Simulation summary

GGA-PBEsol gives Mg4CdGeS4Te2 (Cm, #8) an energy of mixing from Mg2CdS2Te and Mg2GeS2Te in the P3m1 structure of -4.346 meV/atom.